Computed values

[HSE12s] Mg2ZrCu (I4/mmm): electronic density of states near the Fermi level (within about 0.2 eV) = 0.345 states/eV per atom
[PBEsol] orthorhombic LaLu₃As₄ (#65): electronic density of states near the Fermi level (within about 0.2 eV) = 0.123 states/eV per atom